Calculated properties

We ran DFT-PBE on SnMgNa2 in P6_3/mmc (+1.5% biaxial strain in the (0001) plane) (remark: doubtful: the gap is so narrow that the bands may be crossed or inverted) and found that its computed direct band gap is 0.082 eV.
We ran PET-MAD-S 1.6+D3(BJ) (machine-learned potential) on Ga4TeSeS2 in P3m1 (-2% biaxial strain in the (0001) plane) and found that its E(ε) − E(0) is 7.393 meV atom⁻¹ and its average in-plane stress (σ_xx + σ_yy)/2 (tensile > 0) is -2.535 GPa.
When Al4As3Sb in Pmm2 (-2.4% biaxial strain in the (100) plane, other dimensions held) is calculated with PET-MAD-S 1.6 (machine-learned potential), the frequency of the lowest Γ-point optical mode (negative values denote imaginary frequencies) is 66.24 cm-1.
We ran WC on Zr3Si3N8 in C2 (remark: doubtful: it includes the strain energy of another functional's geometry) and found that its heat of formation is -1.23 eV atom⁻¹.
When a sheet of ZrTiS6 (+4.5% biaxial strain in its plane) is calculated with DFT (LDA) (remark: doubtful), the E_vac − E_VBM is 6.04 eV.
We ran DFT (r2SCAN) on ordered In0.75Ga0.25Te0.875S0.125 in Amm2 (-2% uniaxial strain along [100]) and found that its E(ε) − E(0) is 2.285 meV atom⁻¹ and its σ (uniaxial, tension positive) is -1.145 GPa.
When Mg4PI5 in P-62m is calculated with PBE0@PBE, the computed E_g is 2.68 eV.
When Ba2FeTaO6 (barium iron tantalate) in P4/mmm is calculated with PET-OMat-S (machine-learned potential) (remark: not the ground state), the C44 is 96.50 GPa, the Hill-averaged Poisson ratio is 0.235, the polycrystalline longitudinal sound velocity is 6.035 km s⁻¹, the isotropic aggregate V_S is 3.551 km s⁻¹ and the Debye temperature from elastic wave velocities is 487.5 K.
We ran DFT-PBEsol on LuYO3 in P6_3/mmc and found that its computed direct band gap is 3.046 eV.
We ran MACE-MPA-0 (machine-learned potential) on Ga8CoY2 in P4/mmm (+0.8% biaxial strain in the (110) plane) and found that its mean atomic volume is 18.5 Å^3/atom.
When W2CSi in R-3m is calculated with DFT (r2SCAN), the mean atomic volume is 12.6 Å^3/atom.
We ran DFT-PBEsol on TaWGe2Si2 in P4/mmm and found that its C33 is 426.6 GPa, its C44 is 187.0 GPa, its Hill-averaged Poisson ratio is 0.185, its polycrystalline longitudinal sound velocity is 6.140 km s⁻¹, its isotropic aggregate V_S is 3.815 km s⁻¹ and its Debye temperature from elastic wave velocities is 512.0 K.
We ran DFT-PBE on GaCuLa4O8 in C2/m (remark: doubtful: it includes the strain energy of another functional's geometry) and found that its heat of formation is -2.74 eV atom⁻¹.
When RuMnPtNi in Pmmm is calculated with DFT-PBEsol, the density ρ is 13.45 g/cc, the mean distance to the closest neighbouring atom is 2.579 Å, the lattice parameter along the a axis is 3.559 Å, the cell length b is 3.734 Å, the lattice constant c is 3.808 Å and the Mn-site bond length averaged over the 12 nearest neighbours is 2.617 Å.
When CdGe2I6 in P-3m1 (+2% biaxial strain in the (0001) plane) is calculated with rev-vdW-DF2, the computed direct band gap is 1.932 eV.
We ran GFN1-xTB (tight binding) on SnSi4C3Ge2 in I-4m2 and found that its mean atomic volume is 15.6 Å^3/atom.